First-principles data

Formula & Case & Method & Remark & C_Q(¹⁷O) [MHz] & EFG tensor asymmetry \\
\hline
amorphous InGaZnO4 (cooled at 270 K/ps) & O atom (bonded to 3 In; 3.48 Å from the defect) at an O vacancy (charge +2; the missing O was bonded to 3 In and 1 Ga; nearest metals In at 2.0 Å, In at 2.2 Å, Ga at 2.8 Å, In at 2.8 Å and In at 3.5 Å) & DFT-r2SCAN & such values missed their lab check; a learned potential made the glass; the structure isn't a minimum in HSE06; includes a lasting rearrangement of the glass & 3.91 & 0.52 \\